Calculated properties

a-In–Ga–Zn–O with cation ratio In:Ga:Zn = 2:1:1, Zn atom (neighbours O at 1.87, 1.93 and 2.04 Å; nearest metal Zn at 2.68 Å; 1.93 Å from the defect) at an O vacancy (charge +1; the missing O was bonded to 2 In and 2 Zn; nearest metals Zn at 1.8 Å, Zn at 1.9 Å, In at 2.0 Å, In at 2.4 Å and Ga at 3.7 Å) / r2SCAN (remark: a learned potential made the glass; it may ionize in a larger cell; this form is never the stable one in HSE06) / N_s↑ − N_s↓ in the atom's PAW sphere: 0.022 electrons / on-site p spin magnetisation within the PAW radius: 0.019 electrons / d-orbital spin population in the atom's PAW sphere: 0.011 electrons
Au [Fm-3m], jump of one solute Pt atom into a neighboring Au vacancy, 2.92 Å jump with fractional vector 0, 0.5, 0.5 / r2SCAN + a wind-force scattering model (remark: this method missed its lab check) / electron-wind coefficient K = Z*_wind ρ for current along the jump (negative for a push along the electron flow): -141 μΩ·cm
a free-standing (101) film of 8 cation layers cut from polar orthorhombic (Pca21) ZrO2, polar axis c, at +3% biaxial strain, bare / HSE06 on r2SCAN+rVV10 geometries (remark: not checked against measurements; includes the effect of the field from its faces' net charge; it may have no barrier to the lower form; only metastable) / slab excess energy over the equally strained bulk, divided by the combined area of both faces: 1.505 J m-2 / energy difference ΔE relative to the undeformed monoclinic (P21/c) bulk crystal: 588.3 meV per cation
a-In–Ga–Zn–O with cation ratio In:Ga:Zn = 1:2:1, O atom (bonded to 1 In, 1 Ga and 1 Zn; 3.32 Å from the defect) at interstitial H (charge -1; as H on metal; nearest metals In at 1.8 Å, In at 2.6 Å, In at 3.2 Å, In at 3.4 Å and Ga at 3.4 Å) / LAK on r2SCAN geometries (remark: such values missed their lab check; a learned potential made the glass; usually not the lowest form at this charge) / C_Q (e²qQ/h) of ¹⁷O: 4.44 MHz
reaction 2 Ni(PF3)4(g) + SiHCl3(g) + H2(g) → Ni2Si(s) + 8 PF3(g) + 3 HCl(g) / RPBE//rev-vdW-DF2 (remark: this method missed its lab check, putting depositions too far uphill) / ΔE_rxn (electronic): 3.49 eV / Gibbs reaction energy at 200 °C, all gases at 1 bar each: -2.21 eV / Gibbs reaction energy at 300 °C, all gases at 1 bar each: -3.28 eV / Gibbs reaction energy at 400 °C, all gases at 1 bar each: -4.33 eV
bare Ru(0001), reaction Ru(tmm)(CO)3 → Ru(tmm)(CO)3* (between the inhibitors; Ru(tmm)(CO)3 = tricarbonyl(trimethylenemethane)ruthenium) at a full inhibitor layer of benzaldehyde (bound by benzaldehyde → C7H5O* + ½ H2; 2.5 per nm²), less one molecule per cell,, 1.57 nm² cell, gas at 10 Pa / transition-state theory on r2SCAN+rVV10 (remark: not checked against measurements; from a constrained structure, not a true saddle; the inhibitors move aside, over an unknown barrier; the top may be a constrained point on the way into the layer; with estimated vibrations) / log₁₀ of the Arrhenius prefactor for the surface reaction starting from the adsorbed state, in s⁻¹, at 250 °C: 12.1 / log10 k_fwd (k_fwd in s⁻¹, adsorbed reactant) at 250 °C: 7.9
the reaction CH3NH* → CH3* + NH* on Al-terminated RuAl(100) / optB88-vdW//rev-vdW-DF2 (remark: not checked against measurements) / reaction energy relative to isolated adsorbed species, without coadsorbate interactions: -0.06 eV
an isolated pair of neutral Na and Mo atoms, lowest electronic state found, spin-unrestricted / scalar-relativistic r2SCAN / number of spin-up minus spin-down electrons with the atoms 0.2 Å apart: 3 / number of spin-up minus spin-down electrons with the atoms 0.25 Å apart: 3 / number of spin-up minus spin-down electrons with the atoms 0.3 Å apart: 1 / number of spin-up minus spin-down electrons with the atoms 0.35 Å apart: 1 / number of spin-up minus spin-down electrons with the atoms 0.4 Å apart: 3 / number of spin-up minus spin-down electrons with the atoms 0.45 Å apart: 3